MgLaZnIn$_{2}$ in I$\bar{4}$m2, #119, substitutional Si impurity at the In site, 1 in 10 by r²SCAN => lattice constant a 4.508 Å, lattice constant c 11.93 Å, mean distance from the doped site to its 5 nearest neighbours 2.646 Å, change in volume per atom -2.050 %
BaLaPd$_{2}$As$_{2}$ in P$\bar{3}$m1, #164, neutral Pd vacancy defect, 24-atom cell, from the pure elements by MS-B86bl (remark: doubtful: it includes the strain energy of another functional's geometry) => formation energy 1.13 eV
Y2PdCuAl4 in Amm2, (010) surface, 10.6 Å film by r²SCAN => work function 4.04 eV
BaAgF$_{5}$ in P$\bar{1}$, #2 by vdW-DF2 (remark: doubtful: it includes the strain energy of another functional's geometry) => formation energy -2.54 eV/atom